Relaxed structures from a DFT study of the gas-phase ligand exchange Ni(CH2CHCH2)Cp + SiF4 → NiCpF + SiF3CH2CHCH2

They can include metastable forms and fragments. Learned potentials proposed many of the starting structures.

A free molecule (5 C, 1 F, 5 H and 1 Ni atoms, triplet), relaxed in ωB97X-D3(BJ):
12
pbc="F F F"
Ni -0.289 0.122 1.293
C 0.56 -1.142 -0.234
H 0.967 -2.131 -0.026
C -0.794 -0.847 -0.566
H -1.603 -1.571 -0.66
C -0.911 0.564 -0.724
H -1.825 1.109 -0.96
C 0.37 1.142 -0.489
H 0.608 2.205 -0.513
C 1.279 0.087 -0.186
H 2.335 0.202 0.06
F -0.696 0.259 3.004

A free molecule (3 C, 3 F, 5 H and 1 Si atoms, singlet), relaxed in ωB97X-D3(BJ):
12
pbc="F F F"
C 1.669 1.142 -0.345
H 2.45 1.703 0.176
H 1.932 0.697 -1.311
C 0.449 1.009 0.177
H 0.229 1.468 1.148
C -0.675 0.222 -0.45
H -1.624 0.783 -0.411
H -0.466 0.002 -1.51
Si -0.929 -1.378 0.424
F 0.317 -2.34 0.258
F -2.196 -2.151 -0.132
F -1.155 -1.156 1.976

An intermediate (8 C, 4 F, 10 H, 1 Ni and 1 Si atoms, singlet), relaxed in ωB97X-D3(BJ):
24
pbc="F F F"
Ni 0.55 0.191 0.189
C -2.085 -1.043 0.591
H -2.206 -1.684 1.481
H -3.091 -0.81 0.219
C -1.376 0.223 0.972
H -1.797 1.154 0.576
C -0.416 0.323 1.966
H -0.123 -0.565 2.535
H -0.155 1.293 2.396
C 2.535 0.539 -0.535
H 3.35 -0.177 -0.428
C 1.573 0.552 -1.633
H 1.55 -0.165 -2.453
C 0.672 1.603 -1.432
H -0.176 1.862 -2.065
C 0.967 2.144 -0.134
H 0.421 2.952 0.354
C 2.199 1.559 0.354
H 2.695 1.802 1.292
F -2.695 -2.68 -1.346
Si -1.281 -2.192 -0.685
F -0.685 -1.548 -2.038
F 0.37 -1.667 0.102
F -0.796 -3.665 -0.278
